Formula; Symmetry; System; Theory; Result; expt.
RbBiF6; R-3; -; r2SCAN+rVV10; total magnetic moment per atom 0.00 μ_B/atom; -
tetragonal PbSnF4; -; -; optB86b-vdW; calculated minimum direct energy gap 3.47 eV; PbSnF4 (fluorite, Fm-3m): band gap = 3.5 eV (quenched to room temperature)
hexagonal Dy3PtAl3Si2; P-62m, No. 189; -; GGA-PBE; formation energy per atom -0.88 eV atom⁻¹; -
ThNiAs2; P4/nmm; -; r²SCAN; V/N 19.5 Å³/atom; -
orthorhombic AcCuS2; Pnma, No. 62; gap: HSE06, wavelength: 589, thickness: 500; r2SCAN with independent particles and HSE06's gap, at long wavelengths; "index of refraction n(λ → ∞) at the independent-particle level 2.65; independent-particle birefringence Δn in the long-wavelength limit 0.081"; -
rhombohedral CaIn2S4; R-3m, No. 166; -; HSE; "calculated minimum direct energy gap 1.57 eV; mass per unit volume 3.51 g/cm^3; energy above the convex hull of competing phases 16 meV/atom"; "CaIn2S4 (Fd-3m): optical gap = 2.03 eV (powder, direct, hydrothermal microspheres, UV-Vis DRS Tauc plot); CaIn2S4 (spinel, Fd-3m): density = 4.1 g/cm³"
monoclinic Nb3TeSe2Cl3; Cm, No. 8; -; HSE; calculated minimum direct energy gap 2.03 eV; -
Ac3ZrAs5; P63/m; -; r²SCAN; V/N 26.6 Å³/atom; -
CsTl2TaS4; I-42m; -; r²SCAN; formation energy per atom -1.04 eV atom⁻¹; -
Co2TiGa; Fm-3m; -; GGA-PBE; "largest atomic magnetic moment 0.62 μB; J_s 0.24 T; Fermi-level spin polarization magnitude 95 %; energy advantage of parallel spin alignment over the best alternative arrangement 12 meV per magnetic atom"; saturation moment per atom = 0.2 μB (L2_1)
zircon-type YAsO4; -; -; diffusion Monte Carlo on cohesion (with LDA's fixed nodes, against r2SCAN+rVV10); cohesive energy correction ΔE_coh from diffusion quantum Monte Carlo -0.01 eV atom⁻¹; -
triclinic FeOCl2; P1, No. 1; element: Fe; PBEsol+U+V (U and V by linear response); highest PBEsol+U+V on-site magnetic moment 3.83 μB; -
orthorhombic Cr2TaO6; Pbcn, No. 60; -; r2SCAN+U+rVV10; total magnetic moment per atom 0.56 μ_B/atom; -
KAu3Cd2; P6/mmm; -; r²SCAN; total magnetic moment per atom 0.00 μ_B/atom; -
TaSF2; P4/mmm; -; GGA-PBE; "shear modulus μ 45 GPa; Young's modulus 119 GPa"; -
monoclinic Cs2Cr2Cl5F; Cc, No. 9; -; r2SCAN+U+rVV10; "maximal altermagnetic spin-splitting energy 0.24 eV; average altermagnetic (AM) splitting of opposite-spin bands 0.072 eV; E(lowest non-altermagnetic order) − E(lowest altermagnetic order) 12.2 meV per magnetic atom"; -
orthorhombic Li3AsO4; Pmn2_1, No. 31; -; r²SCAN; total magnetic moment per atom 0.00 μ_B/atom; -
KSb2F11; P-1; -; r²SCAN; formation energy per atom -2.62 eV atom⁻¹; -
monoclinic V2Tc2O9; C2/m, No. 12; -; r2SCAN+U; "mass per unit volume 4.22 g/cm^3; energy above the convex hull of competing phases 43 meV/atom"; -
TiCuSi; Pnma; -; r²SCAN; formation energy per atom -0.57 eV atom⁻¹; -
orthorhombic RbNaNiAs2; Cmcm, No. 63; -; HSE; calculated bandgap 1.43 eV; -
orthorhombic Ca2NiCoN2; Pmmm, No. 47; -; r²SCAN; "mass per unit volume 4.23 g/cm^3; energy above the convex hull of competing phases -3 meV/atom; cohesive energy 4.59 eV atom⁻¹"; -
monoclinic Be4In3Al5S16; Pm, No. 6; -; r²SCAN; V/N 18.1 Å³/atom; -
Ca2MnWO6; P21/c; -; r2SCAN+rVV10; total magnetic moment per atom 0.00 μ_B/atom; -